Simulation summary

F2LiO2Os (space group No. 13) / DFT-r2SCAN / calculated minimum direct band gap 1.49 eV
BaCaH5Rh (space group No. 129) / DFT-r2SCAN / total magnetic moment per atom 0.00 μB per atom
SiH3Br (bromosilane) (space group No. 14) / r²SCAN+D4 / mass density 2.13 g/cm³ / ΔE vs. competing phases -10 meV atom⁻¹
Ru2SbTi (space group No. 139) / DFT-PBE / volume 15.7 A^3/atom
Pt5RhY2 (space group No. 123) / DFT-PBE / volume 17.3 A^3/atom
La2Rh2In (space group P4/mbm) / DFT-r2SCAN / incompressibility 86 GPa
AuS3Tl (space group No. 15) / DFT-HSE06 / calculated minimum direct band gap 2.42 eV
F12Ra2Rb2V3 (space group No. 164) / r²SCAN+rVV10 (remark: the magnetic order is undecided) / total magnetic moment per atom 0.00 μB per atom